{"compound": "TiTe2", "system": "ultrathin sheet", "method": "DFT (PBE)", "work function Φ [eV]": 4.86}
{"compound": "Sn2VS4Se2", "system": "ultrathin sheet", "method": "DFT-LDA", "remark": "doubtful", "work function Φ [eV]": 6.04}
{"compound": "SrSbSe2H", "system": "ultrathin sheet, same cell size and shape as SrSbSe2F", "method": "DFT (PBE)", "work function Φ [eV]": 4.68}
{"compound": "TiSeTe", "system": "sheet", "method": "optB88-vdW", "remark": "doubtful", "work function Φ [eV]": 4.41}
{"compound": "GeSc2SeTe3", "system": "sheet", "method": "DFT (PBE)", "remark": "doubtful", "work function Φ [eV]": 4.73}
{"compound": "AlGa2Sb3Te9", "system": "ultrathin sheet", "method": "DFT (PBEsol)", "remark": "doubtful", "work function Φ [eV]": 4.97}
{"compound": "ordered HgGaS0.5Se1.5", "system": "ultrathin sheet", "method": "DFT (PBE)", "remark": "doubtful", "work function Φ [eV]": 5.98}
{"compound": "SrSbSe2F", "system": "sheet", "method": "DFT (PBE)", "work function Φ [eV]": 4.71}
{"compound": "TaSe2", "system": "sheet, -1% biaxial strain in its plane", "method": "DFT (PBEsol)", "work function Φ [eV]": 5.40}
{"compound": "TaS2", "system": "ultrathin sheet, in-plane strain: +2%, biaxial", "method": "DFT (PBE)", "work function Φ [eV]": 5.05}
{"compound": "HfPbPBr", "system": "ultrathin sheet", "method": "HSE06 hybrid DFT", "remark": "doubtful: this k-mesh is coarse for a metal", "work function Φ [eV]": 4.06}
{"compound": "CuTe", "system": "sheet, +1% biaxial strain in its plane", "method": "r2SCAN meta-GGA", "work function Φ [eV]": 4.60}
{"compound": "GeSSe", "system": "ultrathin sheet, in-plane strain: -1.5%, biaxial", "method": "PBE+D3(BJ)", "remark": "doubtful", "work function Φ [eV]": 5.69}
{"compound": "SnCuO2", "system": "ultrathin sheet, uniaxial Δa/a_0 = +1.6% at fixed transverse dimensions, with a the shortest lattice vector", "method": "DFT (PBE)", "remark": "doubtful", "work function Φ [eV]": 5.20}
{"compound": "NbTe2", "system": "ultrathin sheet, same cell size and shape as VTe2", "method": "DFT (PBEsol)", "work function Φ [eV]": 4.61}
{"compound": "TiVTe4", "system": "ultrathin sheet", "method": "DFT-LDA", "work function Φ [eV]": 5.01}
{"compound": "ordered NbSe0.5Te1.5", "system": "ultrathin sheet, uniaxial ε = -0.8% along the shortest lattice translation", "method": "DFT-LDA", "remark": "doubtful", "work function Φ [eV]": 5.28}
{"compound": "Cr3CoS4Br4", "system": "ultrathin sheet", "method": "DFT (PBE)", "work function Φ [eV]": 5.71}
{"compound": "NbMoS4", "system": "sheet, +3% uniaxial strain in its plane, at right angles to a shortest lattice vector", "method": "DFT (PBEsol)", "work function Φ [eV]": 6.07}
{"compound": "SeMoO6", "system": "ultrathin sheet", "method": "HSEsol", "remark": "doubtful", "work function Φ [eV]": 9.61}
{"compound": "WTaS4", "system": "ultrathin sheet", "method": "DFT (PBE)", "work function Φ [eV]": 5.85}
{"compound": "NbSTe", "system": "ultrathin sheet", "method": "DFT (PBE)", "remark": "doubtful", "work function Φ [eV]": 4.87}
{"compound": "ordered SnS0.5Se1.5", "system": "ultrathin sheet, same cell size and shape as Mo2SSe3", "method": "DFT (PBEsol)", "remark": "doubtful", "work function Φ [eV]": 5.41}
{"compound": "MoReSe4", "system": "ultrathin sheet", "method": "DFT (PBE)", "work function Φ [eV]": 4.33}